DFT results

aqueous cleavage of the Zn-O bond of Zn(OH)(H2O)2-OIn(OH)2(H2O) (a cluster model of an oxide of In, Ga, Zn or Sn, such as IGZO or ITO) by water, microsolvated by 3 additional waters, hydrolysis in pure water by ωB97M-V/SMD//B3LYP-D4 (remark: this method missed its lab check; includes the metal's uptake of water; the metal may hold too few waters; forms with a further bridge, which can be much lower, were left out) -> electronic energy of the reactant complex relative to the separated reactants -70.3 kJ/mol, electronic energy of the transition state relative to the separated reactants (Zn-O breaks) -36.9 kJ/mol, electronic energy of the product complex relative to the separated reactants -48.9 kJ/mol
the aqueous cleavage of the Si-N bond of Si(NHSiH3)2(OH)-NHSiH3 (a cluster model of silicon nitride) by H2PO4⁻, 3 further explicit waters, etchant at 1 mol/L, associative path by ωB97M-V/SMD//B3LYP-D4 (remark: this method missed its lab check) -> electronic energy of the reactant complex relative to the separated reactants -48.1 kJ/mol, electronic energy of the first transition state relative to the separated reactants (Si-O forms and H transfer) -10.4 kJ/mol, electronic energy of the first intermediate relative to the separated reactants (adduct) -49.8 kJ/mol, electronic energy of the second intermediate relative to the separated reactants (adduct) -60.7 kJ/mol, electronic energy of the second transition state relative to the separated reactants (Si-N breaks) -50.4 kJ/mol, electronic energy of the product complex relative to the separated reactants -91.2 kJ/mol
breaking of the Si–O bond by aqueous HF plus H₃O⁺ in a Si(OSiH₃)₂(NH₂)-OSiH₃ cluster representing silicon oxynitride, with 3 extra water molecules treated explicitly, 1 mol L⁻¹ preassembled etchant, via an associative pathway by ωB97M-V/SMD//B3LYP-D4 (remark: this method missed its lab check) -> electronic energy of the reactant complex relative to the separated reactants -75.4 kJ/mol, electronic energy of the first transition state relative to the separated reactants (Si-F forms and 2 H transfers) -76.9 kJ/mol, electronic energy of the first intermediate relative to the separated reactants (adduct) -130.2 kJ/mol, electronic energy of the second transition state relative to the separated reactants (Si-O forms) -89.3 kJ/mol, electronic energy of the second intermediate relative to the separated reactants (adduct) -109.8 kJ/mol, electronic energy of the third transition state relative to the separated reactants (H transfer) -106.2 kJ/mol
aqueous SiH₃-NHSiH₃ + H₃O⁺ reaction (acid hydrolysis of the Si–N bond, cluster model of hydrogen-rich nitride or polysilazane), explicit solvation by 3 further H2O, 1 mol dm⁻³ etchant, by an associative mechanism by ωB97M-V/SMD//B3LYP-D4 (remark: this method missed its lab check) -> electronic energy of the reactant complex relative to the separated reactants -25.2 kJ/mol, electronic energy of the intermediate relative to the separated reactants (adduct) -57.5 kJ/mol, electronic energy of the product complex relative to the separated reactants -85.0 kJ/mol
splitting of the Si–N linkage of Si(OH)₃-N(SiH₃)₂ (a molecular model of silicon nitride) by a pair of HF molecules in aqueous media, with 3 extra water molecules treated explicitly, 1 mol L⁻¹ preassembled etchant, via an associative pathway by ωB97M-V/SMD//B3LYP-D4 (remark: this method missed its lab check) -> electronic energy of the reactant complex relative to the separated reactants -40.9 kJ/mol, electronic energy of the first transition state relative to the separated reactants (Si-F forms) -9.4 kJ/mol, electronic energy of the first intermediate relative to the separated reactants (adduct) -38.5 kJ/mol, electronic energy of the second transition state relative to the separated reactants (H transfer) -36.4 kJ/mol, electronic energy of the second intermediate relative to the separated reactants (adduct) -52.3 kJ/mol, electronic energy of the third transition state relative to the separated reactants (H transfer) -15.1 kJ/mol
aqueous oxidation of the Si-Si bond of SiH2(OH)-SiH2PH2 (a cluster model of phosphorus-doped silicon) by H2O2, reactants plus 3 explicit H2O, etchant conc. 1 M, multistep oxidative route by ωB97M-V/SMD//B3LYP-D4 (remark: this method missed its lab check) -> electronic energy of the reactant complex relative to the separated reactants -34.7 kJ/mol, electronic energy of the first transition state relative to the separated reactants (Si-O forms and H transfer) 19.2 kJ/mol, electronic energy of the first intermediate relative to the separated reactants (adduct) 18.1 kJ/mol, electronic energy of the second transition state relative to the separated reactants (2 H transfers) 33.4 kJ/mol, electronic energy of the second intermediate relative to the separated reactants (adduct) -14.4 kJ/mol, electronic energy of the third transition state relative to the separated reactants (Si-O forms, Si-Si breaks, O-O breaks and 3 H transfers) 38.1 kJ/mol
aqueous Si(OH)₂F-CH₂SiH₃ + F⁻ reaction (Si-C cleavage, SiC or SiCO cluster model), explicit solvation by 3 further H2O, 1 mol dm⁻³ etchant, by an associative mechanism by ωB97M-V/SMD//B3LYP-D4 (remark: this method missed its lab check) -> electronic energy of the reactant complex relative to the separated reactants -61.6 kJ/mol, electronic energy of the first transition state relative to the separated reactants (Si-F forms) -44.9 kJ/mol, electronic energy of the intermediate relative to the separated reactants (adduct) -65.6 kJ/mol, electronic energy of the second transition state relative to the separated reactants (Si-C breaks and H transfer) 77.0 kJ/mol, electronic energy of the product complex relative to the separated reactants -155.2 kJ/mol
H₂PO₄⁻-mediated Si–O bond scission in the SiO₂ model cluster Si(OSiH₃)F₂-OSiH₃ in water, explicit solvation by 3 further H2O, 1 mol dm⁻³ etchant, by an associative mechanism by ωB97M-V/SMD//B3LYP-D4 (remark: this method missed its lab check) -> electronic energy of the reactant complex relative to the separated reactants -44.2 kJ/mol, electronic energy of the first transition state relative to the separated reactants (Si-O forms) -43.8 kJ/mol, electronic energy of the first intermediate relative to the separated reactants (adduct) -67.6 kJ/mol, electronic energy of the second transition state relative to the separated reactants (Si-O forms) -39.9 kJ/mol, electronic energy of the second intermediate relative to the separated reactants (adduct) -60.7 kJ/mol, electronic energy of the third transition state relative to the separated reactants (H transfer) -42.5 kJ/mol
aqueous cleavage of the Si-O bond of Si(OSi(OH)3)2(OH)-OSi(OH)3 (a cluster model of SiO2) by HF2⁻, explicit solvation by 3 further H2O, 1 mol dm⁻³ etchant, by an associative mechanism by ωB97M-V/SMD//B3LYP-D4 (remark: this method missed its lab check) -> electronic energy of the reactant complex relative to the separated reactants -87.7 kJ/mol, electronic energy of the first transition state relative to the separated reactants (Si-F forms and H transfer) -39.7 kJ/mol, electronic energy of the intermediate relative to the separated reactants (adduct) -65.0 kJ/mol, electronic energy of the second transition state relative to the separated reactants (Si-O breaks and H transfer) -45.7 kJ/mol, electronic energy of the product complex relative to the separated reactants -79.9 kJ/mol
aqueous cleavage of the Si-Si bond of Si(SiH3)(PH2)(OH)-SiH3 (a cluster model of silicon with phosphorus) by HF2⁻, explicit solvation by 3 further H2O, 1 mol dm⁻³ etchant, by an associative mechanism by ωB97M-V/SMD//B3LYP-D4 (remark: this method missed its lab check) -> electronic energy of the reactant complex relative to the separated reactants -36.5 kJ/mol, electronic energy of the first transition state relative to the separated reactants (Si-F forms and 2 H transfers) -15.8 kJ/mol, electronic energy of the intermediate relative to the separated reactants (adduct) -29.4 kJ/mol, electronic energy of the second transition state relative to the separated reactants (Si-Si breaks and 3 H transfers) 13.0 kJ/mol, electronic energy of the product complex relative to the separated reactants -160.9 kJ/mol
aqueous reaction of water with the SiGe model cluster GeH(GeH₃)₂-SiH₃ that breaks the Ge–Si bond, extra explicit H2O: 3, medium: pure water, mechanism: direct with no adduct by ωB97M-V/SMD//B3LYP-D4 (remark: this method missed its lab check) -> electronic energy of the reactant complex relative to the separated reactants -24.8 kJ/mol, electronic energy of the first transition state relative to the separated reactants (Ge-O forms and Ge-Si breaks) 160.5 kJ/mol, electronic energy of the intermediate relative to the separated reactants (with the bond broken and a new group on the center) 145.0 kJ/mol, electronic energy of the second transition state relative to the separated reactants (2 H transfers) 157.0 kJ/mol, electronic energy of the product complex relative to the separated reactants -11.6 kJ/mol
aqueous oxidation of the Si-Si bond of SiH(OSiH3)2-SiH3 (a cluster model of silicon's native oxide) by H2O2, reactants plus 3 explicit H2O, etchant conc. 1 M, multistep oxidative route by ωB97M-V/SMD//B3LYP-D4 (remark: this method missed its lab check) -> electronic energy of the reactant complex relative to the separated reactants -28.5 kJ/mol, electronic energy of the first transition state relative to the separated reactants (Si-O forms and H transfer) 8.3 kJ/mol, electronic energy of the intermediate relative to the separated reactants (adduct) 6.9 kJ/mol, electronic energy of the second transition state relative to the separated reactants (Si-O forms, Si-Si breaks, O-O breaks and H transfer) 41.5 kJ/mol, electronic energy of the product complex relative to the separated reactants -583.4 kJ/mol
the aqueous cleavage of the Si-O bond of Si(OSiH3)2(NH2)-OSiH3 (a cluster model of silicon oxynitride) by water (helped by H3PO4), 3 further explicit waters, etchant at 1 mol/L, associative path by ωB97M-V/SMD//B3LYP-D4 (remark: this method missed its lab check) -> electronic energy of the reactant complex relative to the separated reactants -49.2 kJ/mol, electronic energy of the first transition state relative to the separated reactants (Si-O forms) -49.4 kJ/mol, electronic energy of the first intermediate relative to the separated reactants (adduct) -63.8 kJ/mol, electronic energy of the second transition state relative to the separated reactants (H transfer) -52.7 kJ/mol, electronic energy of the second intermediate relative to the separated reactants (adduct) -82.8 kJ/mol, electronic energy of the third transition state relative to the separated reactants (Si-O breaks and H transfer) -49.2 kJ/mol
Ge–O bond breaking by HF(aq) in the oxide of SiGe modeled as a Ge(OH)₃-OSiH₃ cluster, explicit solvation by 3 further H2O, 1 mol dm⁻³ etchant, by an associative mechanism by ωB97M-V/SMD//B3LYP-D4 (remark: this method missed its lab check) -> electronic energy of the reactant complex relative to the separated reactants -37.1 kJ/mol, electronic energy of the first transition state relative to the separated reactants (Ge-F forms and 2 H transfers) -29.3 kJ/mol, electronic energy of the first intermediate relative to the separated reactants (adduct) -55.0 kJ/mol, electronic energy of the second transition state relative to the separated reactants (H transfer) -40.7 kJ/mol, electronic energy of the second intermediate relative to the separated reactants (adduct) -45.6 kJ/mol, electronic energy of the third transition state relative to the separated reactants (Ge-O breaks) -37.4 kJ/mol
HF-assisted hydrolysis of the Si–N bond in the silicon nitride cluster model Si(NHSiH₃)₃-NH₂ in aqueous solution, explicit solvation by 3 further H2O, 1 mol dm⁻³ etchant, by an associative mechanism by ωB97M-V/SMD//B3LYP-D4 (remark: this method missed its lab check) -> electronic energy of the reactant complex relative to the separated reactants -66.6 kJ/mol, electronic energy of the first transition state relative to the separated reactants (Si-O forms and H transfer) -37.4 kJ/mol, electronic energy of the intermediate relative to the separated reactants (adduct) -69.4 kJ/mol, electronic energy of the second transition state relative to the separated reactants (Si-N breaks) -61.5 kJ/mol, electronic energy of the product complex relative to the separated reactants -129.6 kJ/mol
aqueous oxidation of the Si-H bond of Si-H on the dimer of a nine-atom cage cut from Si(100) and capped with H (a cluster model of silicon) by HO2⁻, reactants plus 3 explicit H2O, etchant conc. 1 M, multistep oxidative route by ωB97M-V/SMD//B3LYP-D4 (remark: this method missed its lab check) -> electronic energy of the reactant complex relative to the separated reactants -27.2 kJ/mol, electronic energy of the first transition state relative to the separated reactants (Si-O forms) -29.4 kJ/mol, electronic energy of the intermediate relative to the separated reactants (adduct) -43.7 kJ/mol, electronic energy of the product complex relative to the separated reactants -464.6 kJ/mol
HCl-induced rupture of the Zn–O bond of Zn(OH)(H₂O)₂–OGa(OH)₂(H₂O) in aqueous medium (cluster representing an oxide of In, Ga, Zn or Sn, like IGZO or ITO), with 3 extra waters treated explicitly, 1 mol L⁻¹ preassembled etchant, metal first coordinates the incoming group by ωB97M-V/SMD//B3LYP-D4 (remark: this method missed its lab check; includes the metal's uptake of water; the metal may hold too few waters; forms with a further bridge, which can be much lower, were left out) -> electronic energy of the reactant complex relative to the separated reactants -135.2 kJ/mol, electronic energy of the first transition state relative to the separated reactants (Zn-Cl forms) -119.0 kJ/mol, electronic energy of the intermediate relative to the separated reactants (with the bond whole and a new group other than water on the metal) -149.2 kJ/mol, electronic energy of the second transition state relative to the separated reactants (Zn-O breaks) -132.8 kJ/mol, electronic energy of the product complex relative to the separated reactants -144.0 kJ/mol
Ge–H bond rupture by F⁻(aq) in the Ge model cluster Ge(GeH₃)(OH)₂–H, explicit solvation by 3 further H2O, 1 mol dm⁻³ etchant, by an associative mechanism by ωB97M-V/SMD//B3LYP-D4 (remark: this method missed its lab check) -> electronic energy of the reactant complex relative to the separated reactants -48.8 kJ/mol, electronic energy of the first transition state relative to the separated reactants (Ge-F forms) -21.3 kJ/mol, electronic energy of the first intermediate relative to the separated reactants (adduct) -30.8 kJ/mol, electronic energy of the second transition state relative to the separated reactants (Ge-H breaks) 75.3 kJ/mol, electronic energy of the second intermediate relative to the separated reactants (with the bond broken and a new group on the center) 69.7 kJ/mol, electronic energy of the third transition state relative to the separated reactants (2 H transfers) 92.0 kJ/mol
Si-O bond breaking by aqueous F⁻ etchant in the Si(OH)₃-OSn(OH)₃ cluster model of Sn silicate, explicit solvation by 3 further H2O, 1 mol dm⁻³ etchant, by an associative mechanism by ωB97M-V/SMD//B3LYP-D4 (remark: this method missed its lab check; includes the metal's uptake of water; the metal may hold too few waters; forms with a further bridge, which can be much lower, were left out) -> electronic energy of the reactant complex relative to the separated reactants -141.2 kJ/mol, electronic energy of the first transition state relative to the separated reactants (Si-F forms) -102.6 kJ/mol, electronic energy of the first intermediate relative to the separated reactants (adduct) -107.0 kJ/mol, electronic energy of the second transition state relative to the separated reactants (2 H transfers) -76.0 kJ/mol, electronic energy of the second intermediate relative to the separated reactants (adduct) -127.3 kJ/mol, electronic energy of the third transition state relative to the separated reactants (Si-O breaks) -113.1 kJ/mol
OH⁻-mediated Si–N bond scission in aqueous solution at a Si(OH)-NH vertex of the Si₄(NH)₆ cage (silicon nitride cluster model, H on the other vertices), explicit solvation by 3 further H2O, 1 mol dm⁻³ etchant, by an associative mechanism by ωB97M-V/SMD//B3LYP-D4 (remark: this method missed its lab check) -> electronic energy of the reactant complex relative to the separated reactants -92.6 kJ/mol, electronic energy of the first transition state relative to the separated reactants (Si-O forms and H transfer) -31.4 kJ/mol, electronic energy of the intermediate relative to the separated reactants (adduct) -64.9 kJ/mol, electronic energy of the second transition state relative to the separated reactants (Si-N breaks and 2 H transfers) -43.0 kJ/mol, electronic energy of the product complex relative to the separated reactants -166.7 kJ/mol
aqueous Si(CH₂SiH₃)₂F-CH₂SiH₃ + F⁻ reaction (Si-C cleavage, SiC or SiCO cluster model), explicit solvation by 3 further H2O, 1 mol dm⁻³ etchant, by an associative mechanism by ωB97M-V/SMD//B3LYP-D4 (remark: this method missed its lab check) -> electronic energy of the reactant complex relative to the separated reactants -27.0 kJ/mol, electronic energy of the first transition state relative to the separated reactants (Si-F forms) -30.1 kJ/mol, electronic energy of the intermediate relative to the separated reactants (adduct) -40.2 kJ/mol, electronic energy of the second transition state relative to the separated reactants (Si-C breaks and 2 H transfers) 94.8 kJ/mol, electronic energy of the product complex relative to the separated reactants -127.2 kJ/mol
aqueous-phase reaction of F⁻ with Si(SiH₃)₂(OH)-SiH₃ (Si cluster model) that breaks the Si-Si bond, explicit solvation by 6 further H2O, 1 mol dm⁻³ etchant, by an associative mechanism by ωB97M-V/SMD//B3LYP-D4 (remark: this method missed its lab check) -> electronic energy of the reactant complex relative to the separated reactants -47.7 kJ/mol, electronic energy of the first transition state relative to the separated reactants (Si-F forms) -25.1 kJ/mol, electronic energy of the first intermediate relative to the separated reactants (adduct) -37.4 kJ/mol, electronic energy of the second intermediate relative to the separated reactants (with the bond broken and a new group on the center) -0.9 kJ/mol, electronic energy of the third transition state relative to the separated reactants (H transfer) 2.8 kJ/mol, electronic energy of the product complex relative to the separated reactants -113.1 kJ/mol
oxidation of the Si-Si bond in the silicon cluster model SiH(SiH₃)₂-SiH₃ by HOCl in aqueous solution, etchant conc. 1 M, single-step oxidation, 3 added explicit H₂O by ωB97M-V/SMD//B3LYP-D4 (remark: this method missed its lab check) -> electronic energy of the reactant complex relative to the separated reactants -25.0 kJ/mol, electronic energy of the transition state relative to the separated reactants (2 Si-O bonds form, Si-Si breaks and O-Cl breaks) 49.7 kJ/mol, electronic energy of the product complex relative to the separated reactants -445.0 kJ/mol
the aqueous cleavage of the Ge-Si bond of Ge(SiH3)(OH)2-SiH3 (a cluster model of SiGe) by HF2⁻, 3 further explicit waters, etchant at 1 mol/L, associative path by ωB97M-V/SMD//B3LYP-D4 (remark: this method missed its lab check) -> electronic energy of the reactant complex relative to the separated reactants -48.6 kJ/mol, electronic energy of the first transition state relative to the separated reactants (Ge-F forms) -14.4 kJ/mol, electronic energy of the first intermediate relative to the separated reactants (adduct) -32.4 kJ/mol, electronic energy of the second transition state relative to the separated reactants (Ge-Si breaks) 65.3 kJ/mol, electronic energy of the second intermediate relative to the separated reactants (with the bond broken and a new group on the center) 64.1 kJ/mol, electronic energy of the third transition state relative to the separated reactants (H transfer) 82.9 kJ/mol